Computed values

* Co [Fm-3m], isolated 1.8 nm thick (111) slab, 9 monolayers: RPBE on rescaled PBEsol geometries (remark: a lower magnetic state may have been missed) maximum magnetic moment per atomic site 1.76 Bohr magnetons, lowest site magnetic moment (largest moment taken as positive) 1.70 Bohr magnetons, net total of the atom-resolved magnetic moments (9-atom cell) 15.44 Bohr magnetons
* the gas-phase reaction SeMe(SH) → SeMe + SH: PBE0-D3(BJ) reactant Se-S distance to the leaving group 2.184 Å, total Wiberg-Mayer bond index to the leaving ligand 1.02, inverse compliance constant of the breaking bond 235 N/m, atoms-in-molecules (AIM) charge on the leaving ligand in the reactant -0.15 e, vertical electronic dissociation energy (unrelaxed fragments) 264 kJ/mol
* tetragonal polymorph of ZrO₂ (P42/nmc) with 6.25% of its cation sites taken by Lu and 6.25% by Ta, zero external stress, random alloy modelled by one Zr₂₈Lu₂Ta₂O₆₄ SQS: PBEsol (remark: not checked against measurements) tr(ε_∞)/3 5.55
* the reactant complex of the gas-phase oxidative addition MoCp(CO)(NO) + SiH2Cl2 → MoH(SiHCl2)Cp(CO)(NO), singlet: ωB97M-V//ωB97X-D3(BJ) (ωB97X-V for some structures) (remark: not checked against measurements) ΔH(298 K) relative to separated reactants -74.8 kJ/mol
* gas-phase dissociative ionization e⁻ + HfCpCl2 → HfCl2 + Cp⁺ + 2 e⁻: CCSD(T)//ωB97X-D3(BJ) (remark: not checked against measurements; spin-contaminated) thermochemical threshold E_th(0 K) 13.02 eV
* unsupported w-AlN(0001) film (P6_3mc, 10 cation layers), 2×2 cell, with 1 × (N³⁻ added on the positive face and N³⁻ taken off on the negative face) per 33 Å² cell: PBEsol on r2SCAN+rVV10 geometries (remark: not checked against measurements; unsure, as the film's gap is nearly or fully closed in r2SCAN+rVV10) specific surface energy (mean of both faces) 3.2 J/m², energy above the bulk wurtzite phase (P63mc) 334.1 meV per cation, energy change relative to the bare film per pair of surface charges added (negative = favorable) -2.203 eV, E_vac at the face with positive polarisation charge referenced to E_vac at the face with negative polarisation charge -0.18 eV
* gaseous Rh(MeCp)⁻, quartet, anion of: (methylcyclopentadienyl)rhodium: B2GP-PLYP-D3(BJ)//ωB97X-D3(BJ) (remark: the doublet is spin-contaminated, so the true gap may differ much) E_el(doublet) − E_el(quartet) 0.36 eV
* Ru(0001), with a quarter layer of O in hcp hollows (2×2), surface Ru atom (bonded to O and 9 Ru, and to Cl of the adsorbate; 1.1 Å below the adsorbate-free surface's top heavy atom; one of 2 alike) beside intact adsorbed ZrCl4, coverage 0.99 per nm²: PBEsol ΔSCF on r2SCAN+rVV10 geometries (remark: its lab check passed, but had no case like this) Ru 3d5/2 core-level binding energy relative to E_F (calibrated against one experimental peak) 280.07 eV, Ru 3d5/2 CLS relative to the substrate component 0.08 eV
* Si2=N• dangling bond near the Si₃N₄/Si(001) interface, 1.6 Å into the amorphous Si3N4 from interface 1, total charge +1, reaction: among the atoms of N-H + H on an anion, a step that breaks Si-Si, N-H and N-H and forms Si-N, Si-H and N-H: HISS (remark: one path at one site in one model; a more direct path may be much lower; more than one step, with one saddle converged; a lower spin state wasn't relaxed; not checked against measurements) E_a,fwd 4.20 eV, reverse barrier 4.80 eV
* hexagonal SiC (4H, P6₃mc) with 3.0×10²¹ B atoms/cm³ occupying 6.25% of the Si positions, ordered array of neutral impurities on hexagonal (h) sites, 4 nearest-neighbor C, pure host's r2SCAN lattice, local symmetry 3m, spin-orbit coupling neglected: LAK on r2SCAN geometries (remark: the same calculation in HSE06 missed its lab check; another form is close in energy, and other methods may prefer it) m*_opt (holes) 1.15 m_e, unscreened plasma frequency 1.90 eV
* palladium aluminum iodide (Pd₅AlI₂) [I4/mmm], relaxed using the r2SCAN functional: LAK + Boltzmann transport with a constant relaxation time (remark: the same calculation in r2SCAN missed its lab check on Hall coefficients for a constant mean free path; without dispersion, so weakly bound layers or chains may lie too far apart; so anisotropic that a polycrystal's value can lie far from the mean) initial slope dρ_H/dB of the ordinary Hall resistivity for B ∥ a at 295 K (negative if electron-like) 2.40 ×10⁻¹⁰ m³/C, ordinary weak-field Hall coefficient at 295 K with the field along the c axis (negative for electron-like carriers) -2.90 ×10⁻¹⁰ m³/C, ordinary ⟨R_H⟩ (295 K, B → 0, orientation average) 0.630 ×10⁻¹⁰ m³/C
* wurtzite AlN with Ga on 8.33% of the cation sites and La on 8.33% of the cation sites, stress-free, one quasi-random Al40Ga4La4N48 cell: HSE06 (remark: this method missed its lab check) computed band-gap energy (counting any defect levels) 3.7 eV
* gas-phase reaction Y(SMe)3 → Y(SMe)2 + SMe: a collision-limit estimate on PBE0-D3(BJ) (remark: not checked against measurements) log10 k_∞ (s⁻¹), upper bound, 200 °C -21.5, log10 k_∞ (s⁻¹), upper bound, 300 °C -14.3, log10 k_∞ (s⁻¹), upper bound, 400 °C -9.3
* gaseous W(PF3)2, name: bis(trifluorophosphine)tungsten: binary-encounter-Bethe (BEB) theory on Hartree-Fock orbitals with an ωB97M-V threshold (remark: not checked against measurements; Hartree-Fock's electronic state may differ from DFT's) peak total electron-impact ionisation cross-section 16.0 Å², incident electron energy at maximum ionization cross section 94 eV
* naldrettite (Pd₂Sb), at the r2SCAN equilibrium geometry, lattice constants ordered a < c < b: HSE06 + Boltzmann transport with a constant mean free path (remark: the same calculation in r2SCAN missed its lab check; a component's sign depends on the scattering that is assumed) initial slope dρ_H/dB of the ordinary Hall resistivity for B ∥ a at 295 K (negative if electron-like) -13.4 ×10⁻¹⁰ m³/C, ordinary Hall coefficient R_0 at 295 K in a weak field parallel to b (negative for electron-like carriers) 5.12 ×10⁻¹⁰ m³/C, ordinary weak-field Hall coefficient at 295 K with the field along the c axis (negative for electron-like carriers) 0.135 ×10⁻¹⁰ m³/C, ordinary ⟨R_H⟩ (295 K, B → 0, orientation average) -2.71 ×10⁻¹⁰ m³/C
* wurtzite GaN with Si on 6.25% of the cation sites and compensating vacancies on 2.08% of the cation sites, stress-free, one quasi-random Ga44Si3N48 cell, uniform polarization reversal through the layered hexagonal structure: r2SCAN+rVV10 mean anion travel with respect to the cation sublattice 1.274 Å, path-averaged Z* per anion -2.97 e
* MoO₂Cl₂ on clean monoclinic HfO₂(-111), 0.76 intact molecules per nm²: r2SCAN+rVV10 total Bader charge summed over the adsorbate atoms, net of nuclear charge -0.32 e, ΔE_vac on adsorption 0.70 eV
* Ti2AlC [P63/mmc], Ru on Ti's site: r2SCAN (remark: not checked against measurements) dissolution energy of Ru with elemental bulk Ru and Ti as reference states 1.27 eV
* 8-formula-unit anatase TiO₂ supercell with 6 Sn substituted for Ti, stress-free C2/m structure, single quasirandom configuration, ideal anatase frame with a ≤ b, single-domain state at fixed strain and 0 K: PBEsol (remark: the same calculation in r2SCAN+rVV10 missed its lab check) directionally averaged static relative permittivity ε_r 13.8, static relative permittivity along the a axis 14.7, static ε_r along b 15.5, zero-frequency relative permittivity for E ∥ c 11.3
* Cl segregated at the Σ5 (210)[001] symmetric tilt grain boundary in fcc Rh, areal solute density 1/0.81 nm⁻²: r2SCAN (remark: only its sign was checked against measurements; the host has moments that may be an artifact) solute-induced change in the work of separation per solute atom in the Rice-Wang model, solute staying where cleavage leaves it (negative = embrittling) -3.46 eV, segregation-induced change in ideal work of fracture per unit area, solute staying at its as-cleaved site -0.69 J/m²
* gaseous ZrCl(NMe2)⁻, doublet, anion of: chloro(dimethylamido)zirconium: ωB97X-D3(BJ) Zr–Cl distance 2.431 Å, Zr–N distance 2.060 Å, Cl–Zr–N angle 142 degrees
* amorphous In-Ga-Zn oxide (In:Ga:Zn = 3:1:2), O atom (bonded to 2 In and 2 Zn; 3.89 Å from the defect) at interstitial H (charge -1; as H on metal; nearest metals Ga at 1.8 Å, In at 1.8 Å, Zn at 2.9 Å, In at 3.0 Å and In at 3.3 Å): r2SCAN (remark: not checked against measurements; a learned potential made the glass; usually not the lowest form at this charge; without the cell's charged background, about 0.2 eV higher per unit of positive charge; with the core hole its sign may differ) ΔE_B(O 1s, initial state) with respect to the pristine-film O average -0.28 eV, change in the atom's initial-state O 1s binding energy on introducing the defect -0.03 eV
* the reaction IrCp(CO)2* → Ir(CO)2* + (Cp)* on Si-terminated IrSi(011) (axes b < a < c): optB88-vdW//rev-vdW-DF2 (remark: the same calculation in rev-vdW-DF2 missed its lab check) energy barrier for the surface reaction from the adsorbed initial state 0.09 eV, transition-state level on the energy profile, with the gas-phase reactant as zero -1.96 eV
* SnO2 (P42/mnm) with As on 4.17% of the Sn sites (1.1×10²¹ cm⁻³), periodic array of neutral dopants, at the undoped r2SCAN lattice, no spin-orbit coupling: r2SCAN (remark: not checked against measurements) ΔE_VBM (doped minus undoped, host cores aligned) 0.004 eV, unfolded spectral weight of the valence band maximum 99 %, fraction of the valence band edge state on arsenic 0.0 %, CBM shift upon doping, with host-core alignment -0.329 eV, CBM spectral weight 90 %, As-projected weight of the conduction-band edge 6.5 %
* the gas-phase ligand exchange Ir(CH2CHCH2)(CO)3 + AlCl3 → IrCl(CO)3 + Al(CH2CHCH2)Cl2: PW6B95-D3(BJ)//ωB97X-D3(BJ) (remark: not checked against measurements) ΔH_rxn at 298 K 68.9 kJ/mol
* HfO₂ (polar orthorhombic Pca2₁) doped with Al on 12.5% of the cation sublattice and charge-balanced by vacancies on 3.12% of O sites, no applied stress, one quasirandom Hf₂₈Al₄O₆₂ supercell, single-domain homogeneous reversal, Pbcm-mediated, O crossing from one side of the cation planes to the other: LDA (remark: not checked against measurements; a more distorted form of the stress-free polar phase is lower) activation barrier for ferroelectric switching 161.5 meV per formula unit, E_reversed − E_initial (dopants fixed in place) 13.2 meV per formula unit, P_s along c (ΔP/2) 81.7 μC/cm²
* single Au atom on unsupported 1H-phase WSe₂ monolayer with a W vacancy and three of the Se atoms bonded to it also missing, cut from the upper face: HSE06+rVV10 on r2SCAN+rVV10 geometries (remark: the same calculation in r2SCAN+rVV10 missed its lab check) adsorption energy at the most stable site, relative to the isolated atom (positive = bound) 3.46 eV, transition-state energy relative to the isolated atom, for passage through the sheet -3.08 eV, energy relative to an adatom on the pristine sheet at its deepest site -2.65 eV, transition-state energy of through-layer migration, adatom on the pristine layer as reference -2.27 eV
* amorphous Al₂O₃ surface bearing 7.2 OH groups per nm², Mo(CO)6 adsorbed on a full inhibitor layer of acetylacetone (enol) (bound by Hacac + OH* → C5H7O2* + H2O; 3.6 per nm²), supercell area 1.11 nm², p_gas = 10 Pa: transition-state theory on ωB97M-V//r2SCAN+rVV10 (remark: not checked against measurements; one patch of a glass that a learned potential made; the slab has a lower form; with estimated vibrations) log10 of the equilibrium site occupancy (fraction of sites) by the intact molecule at 250 °C, neglecting reactions -8.3
* bulk GaAs (F-43m) in which 3.7% of the arsenic sites are occupied by sulfur (impurity density 8.1×10²⁰ cm⁻³), neutral dopants in a periodic supercell, undoped r2SCAN lattice parameters, without SOC: TASK on r2SCAN geometries (remark: not checked against measurements) doping-induced shift of the lowest level of the split conduction band edge -0.238 eV, spectral weight of the lowest level of the split conduction band edge 74 %, ΔE of the second-lowest split CBM level (doped minus undoped) 0.251 eV, fraction of conduction-band-edge spectral weight in the second lowest of the split levels 25 %
* amorphous InZnO_x (In/Zn = 1/2), O atom (bonded to 1 In and 3 Zn; 2.49 Å from the defect) at an O vacancy holding one H (charge -1; as H on metal; the missing O was bonded to 1 In and 3 Zn; nearest metals In at 1.9 Å, Zn at 1.9 Å, Zn at 2.3 Å, Zn at 2.4 Å and Zn at 3.6 Å): HSE06 on r2SCAN geometries (remark: such values missed their lab check; a learned potential made the glass; it may ionize in a larger cell; metals trap two of the electrons, and in HSE06 such forms are almost never as stable as charge +1) ¹⁷O QCC (C_Q) -0.72 MHz
* a-SiO₂ surface, OH coverage 4.1 nm⁻², etch step (*O)3Si(OH) + COF2(g) → (*O)3SiF + COF(OH)(g) (COF2 replacing OH), one Si at the site coordinated before the step to O at 1.59, 1.61, 1.64 and 1.65 Å, 1.45 nm² simulation cell: r2SCAN+rVV10 (remark: this method missed its lab check on barriers; one patch of a glass that a learned potential made; one site of one small amorphous model; the surface is metastable, as it has a lower form) energy barrier from the adsorbed state 1.35 eV, E_TS − E_separated reactants 0.83 eV, reverse barrier from the adsorbed products 1.96 eV
* beta-Ga₂O₃, Ga self-interstitial, charge +2, spin 1/2, about Cs symmetry, nucleus: O with 3 Ga at 1.84 to 1.94 Å, 4.53 Å from the atom with the most spin, mean of 2 alike: PBEsol on HSE06 geometries (remark: this charge is never the stable one) ¹⁷O isotropic hyperfine coupling constant -8.25 MHz, oxygen-17 anisotropic hyperfine constant b, defined by A∥ = a + 2b -0.28 MHz, C_Q(¹⁷O) 5.23 MHz, Voronoi spin population of the atom 0.003 electrons